[DFT (PBEsol)] A-type yttria, P on the O site (6-fold site), 1 in 27: total spin magnetic moment of the cell = 1 μ_B, maximum atom-resolved spin moment = 0.496 μ_B
[r2SCAN meta-GGA] orthorhombic In3AlAs2Sb2 (#25), neutral In on the Sb site (next to 4 In), 32-atom cell (remark: doubtful: the moment doesn't fit the electron count, so bands are partly filled on this k-mesh): total spin magnetic moment of the cell = 0.565 μ_B, maximum atom-resolved spin moment = 0.066 μ_B
[r2SCAN+rVV10] Mg2Cd2S3Se (R3m), Au substituting for Cd (next to 1 S and 3 Se), 1 in 8 (remark: doubtful: the moment doesn't fit the electron count, so bands are partly filled on this k-mesh): total spin magnetic moment of the cell = 0.778 μ_B, maximum atom-resolved spin moment = 0.173 μ_B
[DFT-LDA] trigonal Mg2HgZn5S8 (#156), neutral vacant Zn site (site 3 of 5), 64-atom cell (remark: doubtful: the moment doesn't fit the electron count, so bands are partly filled on this k-mesh): total spin magnetic moment of the cell = 1.258 μ_B, maximum atom-resolved spin moment = 0.155 μ_B